Computed values

Calculations on Ag2BeSnTe4 [I-42m, no. 121] with r2SCAN+rVV10 yield a magnetization M of 0.00 μB/atom.
Calculations on Ni5Mn2O8 [Immm] with r2SCAN yield a volume per atom of 9.7 Å³ per atom.
Calculations on Hf_In in GaIn3Sb4 [P-43m, no. 215] with a hydrogen-like model (on r2SCAN+rVV10's band mass) (remark: a hydrogen-like estimate) yield a HSE06 ionization energy of the deepest defect level, measured from the nearer band edge of 0.00 eV and a hafnium donor binding energy below the conduction band edge with the HSE06 hybrid functional of 0.00 eV.
Calculations on Y2BiO2 [Cmce] with r2SCAN yield a volume per atom of 20.3 Å³ per atom.
With HSE06, we obtain for BeN2W [P6_3mc, no. 186] a computed smallest direct band-gap energy Eg,dir of 2.05 eV and a computed band gap in the presence of spin-orbit coupling of 1.78 eV.
Calculations on O6WY2 [P2_12_12_1, no. 19] with HSE06 yield a computed smallest direct band-gap energy Eg,dir of 5.10 eV, a density ρ of 6.52 g/cc and a signed distance to the hull of all other phases (positive above) of 8 meV atom⁻¹. Experimentally, O6WY2 (P21/m) has a density of 6630 kg/m³.
With r2SCAN, we obtain for AlCuMg8Se16Zn6 [I-42m, no. 121] a volume per atom of 24.4 Å³ per atom.
With r2SCAN, we obtain for BaGeORuZr [P4/nmm, no. 129] a volume per atom of 19.3 Å³ per atom.
With r2SCAN, we obtain for the (10-2) facet of B2Cu2O5 [P-1, no. 2] a surface energy γ of 0.19 J m⁻².
Calculations on the (10-1) facet of GeMn6 [P2_1/m, no. 11] with RPBE (remark: relaxed again to an a axis 8% shorter than its try's) yield a RPBE ΔE_ads(*H) of -0.38 eV, a RPBE ΔE_ads(*N) of -1.29 eV and a RPBE adsorption energy of H relative to that of N of 0.91 eV.
With r2SCAN+rVV10, we obtain for Al8As6S3 [Cmc2_1, no. 36] a density ρ of 3.27 g/cc, a signed distance to the hull of all other phases (positive above) of 29 meV atom⁻¹ and a cohesive energy per atom of 4.16 eV/atom.
With r2SCANh, we obtain for CuZn7Al7GeP8S8 [Cm] an E_form of -0.82 eV/atom.